- monoclinic ordered Hf0.5Zr0.5O2 [#7]: PBE mean separation ⟨d⟩ between hafnium and its 7 closest neighbors 2.158 Å, mean separation ⟨d⟩ between zirconium and its 7 closest neighbors 2.178 Å